First-principles data

[r²SCAN] amorphous form of Ga2O3, Ga atom (neighbours O at 1.88, 1.91 and 1.97 Å; nearest metal Ga at 2.81 Å; 1.73 Å from the defect) with the most spin in its sphere at an O vacancy (charge +1; the missing O was bonded to 3 Ga; nearest metals Ga at 1.7 Å, Ga at 2.3 Å, Ga at 3.1 Å, Ga at 3.3 Å and Ga at 3.6 Å) (remark: not checked against measurements; a learned potential made the glass; this method's Ga and In couplings were 30 to 70% too small in two measured radicals; the isotropic part lacks core polarization; this form is never the stable one in HSE06): Ga-69 isotropic HFCC = 4111 MHz, ⁶⁹Ga hyperfine tensor eigenvalue closest to zero = 4027 MHz, ⁶⁹Ga HFC tensor principal value of intermediate magnitude = 4028 MHz, principal ⁶⁹Ga HFCC (largest in magnitude) = 4279 MHz
[r²SCAN] amorphous Ga-Zn oxide (Ga:Zn = 5:1), Ga atom (neighbours O at 1.82, 1.83 and 1.84 Å; nearest metal Ga at 2.80 Å; 1.68 Å from the defect) at an O vacancy holding one H (charge 0; as H on metal; the missing O was bonded to 2 Ga and 1 Zn; nearest metals Ga at 1.7 Å, Ga at 1.8 Å, Zn at 2.4 Å, Ga at 2.9 Å and Ga at 3.1 Å) (remark: not checked against measurements; a learned potential made the glass; this method's Ga and In couplings were 30 to 70% too small in two measured radicals; the isotropic part lacks core polarization; this form is never the stable one in HSE06): Ga-69 isotropic HFCC = 520 MHz, ⁶⁹Ga hyperfine tensor eigenvalue closest to zero = 466 MHz, ⁶⁹Ga HFC tensor principal value of intermediate magnitude = 472 MHz, principal ⁶⁹Ga HFCC (largest in magnitude) = 623 MHz